Computed values

We ran harmonic transition-state theory on rev-vdW-DF2 on *AlCl2F → *AlCl2 + *F on the Al/Rh-terminated RhAl(110) facet (remark: this method missed its lab check on barriers) and found that its log10 k_fwd (s⁻¹) at 200 °C is 5.5, its log10 k_fwd (s⁻¹) at 300 °C is 6.9, its log10 k_fwd (s⁻¹) at 400 °C is 7.9, its log10(k_rev/s⁻¹) at 300 °C, per site at unit coverages is 11.0 and its log10 of the reaction probability per incident gas molecule at 300 °C is 0.0.
When the dissociation of adsorbed Mo(OH) into adsorbed MoO and H on Mo(110) is calculated with harmonic transition-state theory on r2SCAN+rVV10//rev-vdW-DF2 (remark: the same calculation in rev-vdW-DF2 missed its lab check on barriers), the log10 k_fwd (s⁻¹) at 200 °C is 7.7, the log10 k_fwd (s⁻¹) at 300 °C is 8.6, the log10 k_fwd (s⁻¹) at 400 °C is 9.2 and the log10(k_rev/s⁻¹) at 300 °C, per site at unit coverages is -2.2.
When CHCHCCHCH(ads) → CHCHCCH(ads) + CH(ads) on Cu(111) is calculated with harmonic transition-state theory on r2SCAN+rVV10//rev-vdW-DF2 (remark: the same calculation in rev-vdW-DF2 missed its lab check on barriers), the log10 k_fwd (s⁻¹) at 200 °C is -9.6, the log10 k_fwd (s⁻¹) at 300 °C is -5.6, the log10 k_fwd (s⁻¹) at 400 °C is -2.8 and the log10(k_rev/s⁻¹) at 300 °C, per site at unit coverages is 6.1.
When the decomposition step of surface-bound cyclic CH2CH2CH2CH2CHCH to cyclic CH2CH2CH2CHCHCH plus adsorbed H on Ru(10-11) is calculated with harmonic transition-state theory on r2SCAN+rVV10//rev-vdW-DF2 (remark: the same calculation in rev-vdW-DF2 missed its lab check on barriers), the log10 k_fwd (s⁻¹) at 200 °C is 12.1, the log10 k_fwd (s⁻¹) at 300 °C is 12.3, the log10 k_fwd (s⁻¹) at 400 °C is 12.3, the log10(k_rev/s⁻¹) at 300 °C, per site at unit coverages is 5.5 and the log10 of the reaction probability per incident gas molecule at 300 °C is 0.0.
We ran harmonic transition-state theory on r2SCAN+rVV10//rev-vdW-DF2 on the reaction Ir(CH2CHCH2)(CO)3* → Ir(CH2CHCH2)(CO)2* + CO* on Al/Ir-terminated IrAl(110) (remark: the same calculation in rev-vdW-DF2 missed its lab check on barriers) and found that its log10 k_fwd (s⁻¹) at 200 °C is 7.8, its log10 k_fwd (s⁻¹) at 300 °C is 8.7, its log10 k_fwd (s⁻¹) at 400 °C is 9.3, its log10(k_rev/s⁻¹) at 300 °C, per site at unit coverages is -0.7 and its log10 of the reaction probability per incident gas molecule at 300 °C is 0.0.
We ran harmonic transition-state theory on rev-vdW-DF2 on Rh(CO)4(ads) → Rh(CO)3(ads) + CO(ads) on O-covered Rh(111), initial O coverage 4.0 atoms nm⁻² (surface cell area 1.01 nm²) (remark: this method missed its lab check on clean surfaces' barriers; a ligand is bound by another atom than usual; the layer rearranges into a higher form than its reference, and a lower one may exist; the search may have missed a lower arrangement of the layer) and found that its log10 k_fwd (s⁻¹) at 200 °C is 11.2, its log10 k_fwd (s⁻¹) at 300 °C is 11.5 and its log10 k_fwd (s⁻¹) at 400 °C is 11.7.
When the reaction CCHCH2CCCH2CH2CHO* + O* → CCHCH2CCCH2CH2CO* + OH* on the Ir(211) surface is calculated with harmonic transition-state theory on RPBE//rev-vdW-DF2, the log₁₀(k_1/s⁻¹), forward step, per site with θ = 1 for each adsorbed reactant, T = 200 °C is -2.1, the log₁₀(k_1/s⁻¹), forward step, per site with θ = 1 for each adsorbed reactant, T = 300 °C is 0.6, the log₁₀(k_1/s⁻¹), forward step, per site with θ = 1 for each adsorbed reactant, T = 400 °C is 2.5 and the log10(k_rev/s⁻¹) at 300 °C, per site at unit coverages is -5.0.
We ran harmonic transition-state theory on r2SCAN+rVV10//rev-vdW-DF2 on the reaction Al(N(CH3)2)2* + CuI* → Al(N(CH3)2)2I* + Cu* on Al-terminated θ-CuAl2(001) (remark: the same calculation in rev-vdW-DF2 missed its lab check on barriers) and found that its log₁₀(k_1/s⁻¹), forward step, per site with θ = 1 for each adsorbed reactant, T = 200 °C is 6.2, its log₁₀(k_1/s⁻¹), forward step, per site with θ = 1 for each adsorbed reactant, T = 300 °C is 7.2 and its log₁₀(k_1/s⁻¹), forward step, per site with θ = 1 for each adsorbed reactant, T = 400 °C is 7.9.